Computed values

| Formula | Case | Theory | Remark | Lower bound on the orders of magnitude by which uptake is faster on Cu(111) than on SiO2 at 150 °C | Lower bound on the orders of magnitude by which uptake is faster on Cu(111) than on SiO2 at 250 °C | Lower bound on the orders of magnitude by which uptake is faster on Cu(111) than on SiO2 at 350 °C | Upper bound on log10 of the uptake-rate ratio, Cu(111) to SiO2, at 150 °C | Upper bound on log10 of the uptake-rate ratio, Cu(111) to SiO2, at 250 °C | Upper bound on log10 of the uptake-rate ratio, Cu(111) to SiO2, at 350 °C |
|---|---|---|---|---|---|---|---|---|---|
| clean Cu(111) vs. amorphous SiO2 with 4.1 OH/nm² | initial uptake of tetrakis(ethylmethylamido)hafnium after the inhibitor butylphosphonic acid (100 Pa; a layer with a one-molecule gap in each cell wherever it stays), precursor at 10 Pa | transition-state theory on rev-vdW-DF2//r2SCAN+rVV10 (no better than guessing on published processes) | this method missed its lab check on sticking probabilities; first steps on ideal surfaces, not a film's selectivity; one patch of a glass that a learned potential made; the limits are for a further step that takes 1 s or no time; the slab has a lower form; this approach missed its lab check on selectivity; uptake on Cu(111) is rough; uptake on SiO2 may be too high | -47.5 | -40.3 | -35.3 | -25.6 | -22.6 | -20.5 |